compound, space group, case, theory, remark, net spin on the atom (in its Voronoi cell) [electrons]
diamond cubic Si, Fd-3m, "Sc on Si's site, charge 0, spin 1/2, about Cs symmetry, nucleus: Si with 4 Si at 2.35 to 2.36 Å, 5.56 Å from the atom with the most spin, mean of 3 alike", PBEsol on HSE06 geometries, sensitive to the k-mesh, 0.016
4H-carborundum, -, "complex formed by a N-for-C substitution and interstitial F (N(C)–F(i)), 4H polytype, charge +1, spin 1/2, on the quasi-cubic site of C, about Cs symmetry, nucleus: Si with 4 C at 1.87 to 1.91 Å, 2.44 Å from the atom with the most spin", r2SCAN on HSE06 geometries, this charge is never the stable one, -0.001
beta-trisilicon tetranitride, P63/m, "Mn-for-Si substitution (MnSi), charge -1, spin 2, about Cs symmetry, nucleus: Si with 4 N at 1.67 to 1.75 Å, 3.08 Å from the atom with the most spin, mean of 4 alike", PBEsol on HSE06 geometries, -, 0.021